Simulation summary

HSE06 gives the point defect Lu_Sc (next to 3 Sb, 2 Sc and 3 Te) in Sb3 Sc10 Te3 (P-62m, no. 189) (1 out of 20) a ΔE_sub of 0.32 eV.
rMS-RPBEl gives Al1 Fe2 Mn1 (F-43m, no. 216) a N(E) within ~0.4 eV of EF of 1.123 states/eV per atom, a spin polarization near EF of 8.34 % and a largest single-site spin moment (m_max) of 3.092 μ_B.
HSE06 gives Cs3 I5 Rb2 (C2/m, no. 12) a lattice constant a of 17.98 Å, a lattice constant b of 5.422 Å, a lattice parameter c of 13.30 Å, a density of 3.546 g/cm3, an average nearest-neighbour interatomic distance of 3.791 Å and an angle β between the conventional lattice vectors a and c of 119.5 degrees.
r²SCAN+D3(BJ)-ATM+SOC predicts that In2 Mg6 N1(111) surface (Fm-3m, no. 225) (5.1 Å thick film) has a surface energy γ of 0.74 J m⁻².